Computed values

| compound | symmetry | theory | lightness in the CIE L*a*b* color space | CIELAB a* | CIELAB b* | metric chroma C*_ab |
|---|---|---|---|---|---|---|
| FeCo2CuN | P4/mmm, tetragonal | r2SCAN | 75 | -5 | 1 | 5 |
| ScTa4Ru5 | P4/mmm, tetragonal | r2SCAN | 76 | -1 | -4 | 5 |
| Sr2AgBi | P4/mmm, tetragonal | r2SCAN+rVV10 | 72 | -1 | 1 | 1 |
| Ni2SbTe | P-6m2 | r2SCAN | 81 | -2 | 20 | 20 |
| Y3MgNi2 | P4/mmm, tetragonal | r2SCAN | 74 | -1 | 2 | 2 |
| HfRh8 | I4/mmm | r2SCAN | 87 | 1 | 6 | 6 |
| ScHfPtZn | F-43m, cubic | r2SCAN | 66 | 15 | 2 | 15 |
| Pt2SnSb | Pmma, orthorhombic | r2SCAN | 84 | -2 | 8 | 8 |
| Ta12W | R-3m, rhombohedral | r2SCAN | 82 | 1 | 4 | 4 |
| NaPt5Ge2 | Immm, orthorhombic | r2SCAN | 79 | 2 | -1 | 3 |
| LaCuAl | P21/c, monoclinic | r2SCAN | 79 | 0.00 | 0.00 | 0.00 |
| Nb2NiRh | I4/mmm, tetragonal | r2SCAN | 85 | 1 | 7 | 7 |
| Ca2CuGa7 | P-4m2, tetragonal | r2SCAN | 81 | -1 | -2 | 3 |
| TaTcSi | P-62m, hexagonal | r2SCAN | 78 | -2 | 1 | 3 |
| MgTlP | R-3m, rhombohedral | r2SCAN+rVV10 | 70 | 2 | -11 | 11 |
| LaPd2Al9 | I41/amd | r2SCAN | 84 | 2 | 1 | 2 |
| CaRhGe3 | I4mm, tetragonal | r2SCAN | 76 | 11 | 1 | 11 |
| Sr3Ag9Ga2 | Immm | r2SCAN | 88 | -1 | 2 | 3 |
| Y3InO | P4/nmm | r2SCAN | 77 | -2 | 9 | 9 |
| α-Cr5Al8 | - | r2SCAN | 79 | -1 | 1 | 1 |
| La3RhAu2 | C2/m | r2SCAN | 81 | 12 | 19 | 23 |
| Mg2Ni2Zn | P4/mbm, tetragonal | r2SCAN | 80 | -3 | 8 | 8 |
| TaTe5 | Cmcm | r2SCAN+rVV10 | 71 | -1 | 0.00 | 1 |
| BaAgAuBi2 | P21/m, monoclinic | r2SCAN+rVV10 | 74 | 3 | -4 | 5 |
| Zr5Al3P | P63/mcm | r2SCAN | 76 | 0.00 | 4 | 4 |
| Fe7Ir | Im-3m | r2SCAN | 79 | 0.00 | 2 | 2 |
| Sc3Ni7Ga2 | R-3m, rhombohedral | r2SCAN | 79 | 2 | 4 | 4 |
| CaCo2B2N | I4/mmm, tetragonal | r2SCAN | 78 | -1 | 7 | 7 |
| Nb2VFe | P4/mmm | r2SCAN | 81 | 0.00 | 0.00 | 1 |
| Ir2Ta9S6 | P-62m, hexagonal | r2SCAN | 76 | 2 | 3 | 4 |
| V2CuAl | I4/mmm, tetragonal | r2SCAN | 78 | 1 | -4 | 4 |
| Ba2ZnPtO6 | Fm-3m | r2SCAN | 40 | 22 | -9 | 24 |